Computed values

transition-state theory on rev-vdW-DF2//r2SCAN+rVV10 gives MoCl5 adsorbed on a full inhibitor layer of butylphosphonic acid (bound by BuPO3H2 → PC4H10O3* + ½ H2; 5.9 per nm²) on clean (110) facet of Mo (in-plane cell area 1.54 nm², pressure of the gas 10 Pa) (remark: not checked against measurements; each molecule is taken to wait as the bound ion; the adsorbed precursor is ionized, so this holds only at about one per cell; with estimated vibrations) a log10 θ_eq of the intact molecule at 400 °C, neglecting reactions of -4.0.

transition-state theory on r2SCAN+rVV10 predicts that tetrakis(tert-butoxo)hafnium adsorbed on a full inhibitor layer of acetic acid (bound by AcOH → C2H3O2* + ½ H2; 7.6 per nm²), less one molecule per cell, on clean (0001) facet of Ru (in-plane cell area 1.57 nm², pressure of the gas 10 Pa) (remark: not checked against measurements; with estimated vibrations) has a log10 θ_eq of the intact molecule at 250 °C, neglecting reactions of -10.6.

transition-state theory on rev-vdW-DF2//r2SCAN+rVV10 predicts that (1-ethyl-1,4-cyclohexadiene)(ethylbenzene)ruthenium adsorbed on a full inhibitor layer of ethanol (bound by EtOH → C2H5O* + ½ H2; 6.7 per nm²), less one molecule per cell, on bare TiN(100) (1.78 nm² cell, gas at 10 Pa) (remark: not checked against measurements; its electronic state is in doubt; with estimated vibrations) has a log10 θ_eq of the intact molecule at 250 °C, neglecting reactions of -9.7.

transition-state theory on HSE06-D3(BJ)//r2SCAN+rVV10 gives tricarbonyl(trimethylenemethane)ruthenium adsorbed on a full inhibitor layer of pivalic acid (bound by tBuCOOH + OH* → C5H9O2* + H2O; 2.8 per nm²), less one molecule per cell, on a-SiO2 slab with 4.1 surface OH per nm² (in-plane cell area 1.45 nm², pressure of the gas 10 Pa) (remark: not checked against measurements; one patch of a glass that a learned potential made; the slab has a lower form; with estimated vibrations) a log10 θ_eq of the intact molecule at 250 °C, neglecting reactions of -7.2.

transition-state theory on rev-vdW-DF2//r2SCAN+rVV10 predicts that MoCl5 adsorbed on a full inhibitor layer of 2,2,6,6-tetramethyl-3,5-heptanedione (enol) (bound by Hthd + NH2* → C11H19O2* + NH3; 1.7 per nm²), less one molecule per cell, on a-Si3N4 surface bearing 4.3 NH2 groups and 4.3 NH groups per nm² (in-plane cell area 1.16 nm², pressure of the gas 10 Pa) (remark: not checked against measurements; one patch of a glass that a learned potential made; the adsorbed precursor is ionized, so this holds only at about one per cell; the reference layer relaxed to a lower form; the slab has a lower form; with estimated vibrations) has a log10 θ_eq of the intact molecule at 400 °C, neglecting reactions of -6.2.

transition-state theory on optB88-vdW//r2SCAN+rVV10 predicts that bis(ethylcyclopentadienyl)ruthenium adsorbed on a full inhibitor layer of aniline (bound by aniline + OH* → C6H6N* + H2O; 4.5 per nm²), less one molecule per cell, on a-Al2O3 slab with 7.2 surface OH per nm² (in-plane cell area 1.11 nm², pressure of the gas 10 Pa) (remark: not checked against measurements; crowded by its periodic images; one patch of a glass that a learned potential made; the slab has a lower form; with estimated vibrations) has a log10 θ_eq of the intact molecule at 250 °C, neglecting reactions of -5.9.

transition-state theory on optB88-vdW//r2SCAN+rVV10 gives bis(ethylcyclopentadienyl)ruthenium adsorbed on a full inhibitor layer of (dimethylamino)trimethylsilane (bound by SiMe3(NMe2) + H* → SiC3H9* + C2H7N; 2.5 per nm²) on disordered RuO2 layer on Ru(0001), with 3.8 OH per nm² (a model of ruthenium's native oxide) (in-plane cell area 1.57 nm², pressure of the gas 10 Pa) (remark: not checked against measurements; its electronic state is in doubt; one patch of a glass that a learned potential made; with estimated vibrations) a log10 θ_eq of the intact molecule at 250 °C, neglecting reactions of -6.1.

transition-state theory on r2SCAN+rVV10 gives bis(cyclopentadienyl)ruthenium adsorbed on clean (001) surface of C54-type TiSi2 (in-plane cell area 1.57 nm², pressure of the gas 10 Pa) (remark: not checked against measurements; includes a rearrangement of the surface; the adsorbed molecule has a nearly broken bond; the slab has a lower form) a log10 θ_eq of the intact molecule at 250 °C, neglecting reactions of 0.0.

transition-state theory on optB88-vdW//r2SCAN+rVV10 gives HfI4 adsorbed on a full inhibitor layer of butanethiol (bound by BuSH + OH* → C4H9S* + H2O; 3.3 per nm²) on a-HfO2 slab with 6.7 surface OH per nm² (in-plane cell area 1.19 nm², pressure of the gas 10 Pa) (remark: not checked against measurements; one patch of a glass that a learned potential made; with estimated vibrations) a log10 θ_eq of the intact molecule at 250 °C, neglecting reactions of -2.8.

transition-state theory on optB88-vdW//r2SCAN+rVV10 predicts that tetrakis(dimethylamido)hafnium adsorbed on a full inhibitor layer of butanal (bound by butanal + H* → C4H9O*; 3.0 per nm²), less one molecule per cell, on hydroxylated monoclinic ZrO2(-111), with 4.5 bridging OH per nm² (1.33 nm² cell, gas at 10 Pa) (remark: not checked against measurements; with estimated vibrations) has a log10 θ_eq of the intact molecule at 250 °C, neglecting reactions of -2.7.

transition-state theory on optB88-vdW//r2SCAN+rVV10 gives MoCl5 adsorbed on a full inhibitor layer of bis(dimethylamino)dimethylsilane (bound by SiMe2(NMe2)2 + H* → SiC4H12N* + C2H7N; 2.0 per nm²) on amorphous TiO2 with 4.1 OH per nm² (1.46 nm² cell, gas at 10 Pa) (remark: not checked against measurements; one patch of a glass that a learned potential made; the adsorbed precursor is ionized, so this holds only at about one per cell; with estimated vibrations) a log10 θ_eq of the intact molecule at 400 °C, neglecting reactions of -5.9.

transition-state theory on r2SCAN+rVV10 gives HfCl4 adsorbed on a full inhibitor layer of aniline (bound by aniline + OH* → C6H6N* + H2O; 4.3 per nm²), less one molecule per cell, on a-InGaZnO4 slab with 6.9 surface OH per nm² (in-plane cell area 1.16 nm², pressure of the gas 10 Pa) (remark: not checked against measurements; one patch of a glass that a learned potential made; the slab has a lower form; with estimated vibrations) a log10 θ_eq of the intact molecule at 250 °C, neglecting reactions of -2.7.

transition-state theory on optB88-vdW//r2SCAN+rVV10 gives bis(cyclopentadienyl)ruthenium adsorbed on clean (111) facet of Cu (in-plane cell area 0.88 nm², pressure of the gas 10 Pa) (remark: not checked against measurements) a log10 θ_eq of the intact molecule at 250 °C, neglecting reactions of -6.1.

transition-state theory on rev-vdW-DF2//r2SCAN+rVV10 predicts that trichloro(cyclopentadienyl)hafnium adsorbed on a full inhibitor layer of acetic acid (bound by AcOH → C2H3O2* + ½ H2; 7.4 per nm²), less one molecule per cell, on clean (110) facet of W (in-plane cell area 1.48 nm², pressure of the gas 10 Pa) (remark: not checked against measurements; a better pose may have been missed; with estimated vibrations) has a log10 θ_eq of the intact molecule at 250 °C, neglecting reactions of -11.4.